Compound, Symmetry, Case, Functional, Remark, Result, observed
Ru, No. 225, -, LDA, -, stiffness matrix element C44 277.2 GPa; ν (Hill average) 0.252; longitudinal sound speed in the polycrystalline material 7.054 km s⁻¹; polycrystalline transverse sound velocity 4.059 km s⁻¹; Debye temperature from elastic constants 569.5 K, "Ru (P63/mmc): Debye temperature = 600 K (0 K); Ru (hcp, P63/mmc): Poisson's ratio = 0.25, longitudinal speed of sound = 6530 m/s (293 K), transverse speed of sound = 3740 m/s"
rock-salt TmN, -, -, PBE, -, mean density of states in a window of roughly ±0.2 eV centred on E_F 3.506 states/eV per atom; mean magnitude of the group velocity on the Fermi surface 0.724 10⁵ m/s; spin polarization around the Fermi energy -92.96 %; highest spin moment of any atom 1.715 μB, -
Co₂ZrSi₂, No. 139, -, PBEsol, -, cell length a 3.709 Å; unit-cell edge length c 9.607 Å; volumetric mass density 6.666 g/cm³; average distance from each atom to its closest neighbor 2.355 Å; smallest first-neighbour distance of zirconium 2.872 Å; maximum distance from Zr to its first-shell neighbors 3.034 Å, -
KLuSn₂O₆, No. 123, -, PBEsol, -, isotropic shear modulus μ (Hill approximation) 88.18 GPa; E_VRH 223.6 GPa; stiffness matrix element C11 303.9 GPa; stiffness matrix element C12 81.90 GPa; stiffness matrix element C13 86.02 GPa, -
niningerite (MgS), -, "under uniaxial strain of -1.5% in the [001] direction, other dimensions fixed", RPBE, -, calculated minimum vertical band gap 3.677 eV, -
NaAuBr₂, No. 166, at 2 GPa, r2SCAN, doubtful, hole effective mass (harmonic mean over directions) 1.005 m_e, -
K2Mn2O3, P21/c, -, PBE, -, magnetic moment per atom 1.43 μB per atom, -
In3GaSe3S, P3m1, -, SevenNet-0+D3(BJ) (machine-learned potential), -, K_0 34 GPa, -